First-principles data

Within r2SCAN+rVV10, Hg$_2$In$_5$Te$_2$(0 2 1) surface (No. 64) is found to have a surface formation energy of 0.47 J m-2. Zr$_3$SnO$_8$(1 0 0) surface (No. 215) was studied in r2SCAN+rVV10, where its surface formation energy equals 1.82 J m-2. The (21-30) surface of ThFe4Co (P-6m2) was studied in r²SCAN, where its surface formation energy equals 2.00 J m-2. LaMg$_2$P$_2$(10$\bar{1}$3) surface (No. 164) was studied in PBEsol, where its surface formation energy equals 0.85 J m-2.